{"compound": "AgCu4Ru2", "space_group": "No. 160", "system": "biaxial ε_∥ = +1.5%, (0001) plane", "method": "r2SCAN meta-GGA", "strain perpendicular to the (0001) plane [%]": -1.167}
{"compound": "Al2Sc", "space_group": "No. 191", "method": "DFT (PBEsol)", "V/N [Å³/atom]": 18.0}
{"compound": "Cu2ZnGeS4 (CZGeS)", "space_group": "No. 40", "system": "biaxial ε_∥ = +1.5%, (100) plane", "method": "OFR2", "density of electronic states g(E) within roughly 0.4 eV on either side of the Fermi level [states/eV per atom]": 0.315}
{"compound": "RbPbRhF6", "space_group": "F-43m", "method": "DFT-LDA", "electron effective mass m* [m_e]": 0.79}
{"compound": "Co5PtTaTi", "space_group": "No. 25", "method": "DFT (PBEsol)", "remark": "doubtful: the average over energy may be far from the value at the Fermi level itself, and can even change the other way", "density of electronic states g(E) within roughly 0.2 eV on either side of the Fermi level [states/eV per atom]": 0.937}
{"compound": "Br6KPb2Tl", "space_group": "No. 146", "method": "r2SCAN meta-GGA", "electron effective mass m* [m_e]": 0.84}
{"compound": "B4Mn2Nb", "space_group": "No. 71", "method": "DFT-LDA", "density of electronic states g(E) within roughly 0.2 eV on either side of the Fermi level [states/eV per atom]": 0.414, "spin polarization near the Fermi level [%]": -7.04, "highest spin moment of any atom [μ_B]": 1.765}
{"compound": "C20H17N3O3", "space_group": "No. 1", "method": "DD-RSH-CAM", "theoretical direct gap E_g,dir [eV]": 5.842}
{"compound": "CrPb4S2Te3", "space_group": "No. 107", "method": "HSE06 hybrid DFT", "magnetization M [Bohr magnetons per atom]": 0.40}
{"compound": "Hf2CoRh", "space_group": "P4/mmm", "method": "r2SCAN meta-GGA", "theoretical density [g cm⁻³]": 13.32, "average distance from each atom to its closest neighbor [Å]": 2.738, "a [Å]": 3.149, "c [Å]": 6.523, "⟨d⟩ from the Co site to its 8 NNs [Å]": 2.715}
{"compound": "IrSnSe4", "space_group": "P2/m", "method": "r2SCAN+D3(BJ)", "⟨d⟩ from the Se site to its 3 NNs [Å]": 2.605}
{"compound": "GaIn2N3Ni9", "space_group": "No. 164", "method": "PET-OMat-S (machine-learned potential)", "isotropic shear modulus μ (Hill approximation) [GPa]": 55.75, "Young's modulus (Voigt–Reuss–Hill average) [GPa]": 151.5, "elastic tensor component C11 [GPa]": 249.3, "elastic tensor component C12 [GPa]": 136.4, "elastic tensor component C13 [GPa]": 150.0, "elastic tensor component C33 [GPa]": 234.8}
{"compound": "INdO", "space_group": "No. 129", "system": "in the NdOAt lattice", "method": "MS0", "magnetization M [Bohr magnetons per atom]": 1.00}
{"compound": "CaFS", "space_group": "No. 12", "method": "DFT (PBEsol)", "static relative permittivity": 11.1}
{"compound": "OPU", "space_group": "No. 129", "method": "SevenNet-l3i5 (machine-learned potential)", "remark": "without LO-TO splitting", "top zone-centre optical mode [cm^-1]": 335}
{"compound": "RbLiSnF6", "space_group": "P312", "method": "optB86b-vdW", "theoretical direct gap E_g,dir [eV]": 5.680}
{"compound": "SrGeV2O8", "space_group": "P-3", "method": "PET-MAD-S 1.6+D3(BJ) (machine-learned potential)", "minimum optical phonon frequency ω_min at the Γ point (imaginary modes negative) [cm^-1]": 35.67}
{"compound": "PbTi3", "space_group": "No. 63", "method": "BEEF-vdW", "remark": "doubtful: it includes the strain energy of another functional's geometry", "formation energy [eV atom⁻¹]": -0.02}
{"compound": "B3CZr4", "space_group": "No. 221", "method": "PET-OMAD-S (machine-learned potential)", "V/N [Å³/atom]": 13.9}
{"compound": "In2Si", "space_group": "No. 225", "method": "vdW-DF-cx", "minimum optical phonon frequency ω_min at the Γ point (imaginary modes negative) [cm^-1]": 105.4}
{"compound": "Mn3Si (trimanganese silicide)", "space_group": "No. 221", "experiment": "Mn3Si (Fm-3m): formation enthalpy = -114 kJ/mol (298 K)", "method": "DFT-LDA", "formation energy [eV atom⁻¹]": -0.16}
{"compound": "Ir5NiSe8", "space_group": "No. 216", "method": "r2SCAN meta-GGA", "V/N [Å³/atom]": 19.4}
{"compound": "BaBi2", "space_group": "No. 12", "method": "r2SCAN meta-GGA", "theoretical density [g cm⁻³]": 7.660, "average distance from each atom to its closest neighbor [Å]": 3.292, "a [Å]": 12.93, "cell parameter along the b axis [Å]": 5.267, "c [Å]": 7.175, "β angle of the conventional unit cell [deg]": 99.73}
{"compound": "AgLi2NaRb4Te4", "space_group": "No. 121", "method": "DFT (PBEsol)", "elastic tensor component C33 [GPa]": 30.12, "elastic tensor component C44 [GPa]": 8.52, "ν (Hill average)": 0.283, "isotropic aggregate V_P [km/s]": 2.845, "speed of sound (shear waves, polycrystal) [km/s]": 1.566, "Debye temperature from elastic constants [K]": 162.4}
{"compound": "SrO4", "space_group": "P2/m", "method": "DFT-LDA", "remark": "doubtful: it includes the strain energy of another functional's geometry", "formation energy [eV atom⁻¹]": -1.24}
{"compound": "GeN8Si4Sn", "space_group": "No. 82", "method": "HSE06 hybrid DFT", "theoretical band-gap energy [eV]": 4.26}
{"compound": "Al2Ga3Hf3", "space_group": "No. 47", "method": "HSEsol", "bulk modulus B_0 [GPa]": 118}
{"compound": "CoCuIrTi", "space_group": "No. 47", "method": "DFT-LDA", "magnetization M [Bohr magnetons per atom]": 0.15}
{"compound": "AgCu2GaS4", "space_group": "No. 31", "method": "PBEsol+DMFT", "largest long-lived d-shell local moment in the paramagnetic state [μ_B]": 0.030, "largest unscreened (instantaneous) d-shell local moment [μ_B]": 0.463, "quasiparticle mass renormalisation": 1.016}
{"compound": "K2MgSe4Si", "space_group": "No. 121", "method": "PET-OMat-S (machine-learned potential)", "minimum optical phonon frequency ω_min at the Γ point (imaginary modes negative) [cm^-1]": 46.32}
{"compound": "tetragonal dimolybdenum nitride", "method": "DFT (PBEsol)", "density of electronic states g(E) within roughly 0.2 eV on either side of the Fermi level [states/eV per atom]": 0.679}
{"compound": "C5H9NO6S", "space_group": "P-1", "system": "+3% uniaxial strain along [001]", "method": "rVV10", "remark": "doubtful", "reciprocal of the direction-averaged inverse hole effective mass [m_e]": 5.156}